Computed values

O vacancy occupied by two H in amorphous InGaZnO4, 16 sampled sites that can trap electrons, Fermi level at the conduction band minimum
functional: r2SCAN
remark: a learned potential made the glass; not checked against measurements
percentage of sites whose stable charge state is +2: 100 %